Calculated properties

When the bcc Mo Σ9 (221)[1-10] symmetrical tilt grain boundary containing Cl (taking the place of molybdenum atoms, 1.12 solute atoms per square nanometre) is calculated with r2SCAN, the minimum Cl–Mo separation is 2.40 Å, the Bader charge of the Cl solute is -0.93 e and the normal expansion relative to the clean grain boundary is -0.02 Å.